crystal	space group	system	method	result
Hf2SiGeO8	I-4m2, tetragonal	-	r²SCAN	unit-cell edge length a 6.607 angstrom; lattice parameter c 6.108 angstrom; volumetric mass density 7.295 g/cc; mean distance to the closest neighbouring atom 1.754 angstrom
FrCrSe2	R-3m	-	TASK	hole eff. mass (directional harmonic avg.) 0.735 m_e; maximum site-projected spin moment 3.583 μB
Ti2Rh	I4/mmm, tetragonal	uniaxial [001] strain of +1.5%	PBEsol	average volume per atom 14.9 A^3/atom
Sn3Br2I4	P-3m1, trigonal	P = 4 GPa	evGW0@PBEsol	calculated energy gap 2.04 eV